cubic Y6PbGeC2 (space group Fm-3m) was studied in HSE06 (remark: doubtful: it includes the strain energy of another functional's geometry), where its enthalpy of mixing ΔH_mix from the Pm-3m end members Y3GeC and Y3PbC equals 5.805 meV per atom.